compound  symmetry  theory  ΔE$_{f}$ [eV per atom]
Cd$_{4}$Mg$_{2}$STe$_{5}$  P3m1, trigonal  r²SCAN-L  -0.7